(100) NdRu2Ge2 surface (#139), 4.2 Å thick film by r²SCAN -> work function 4.28 eV